Computed values

Compound  Case  Method  Net spin on all the O atoms [electrons]  Net spin on all the Pd atoms [electrons]  Net spin on all the Zn atoms [electrons]
wurtzite ZnO  substitutional palladium impurity at the zinc site, charge state 0, S = 1, approximately Cs symmetry  DD-PBE0 on HSE06 geometries  0.57  1.40  0.03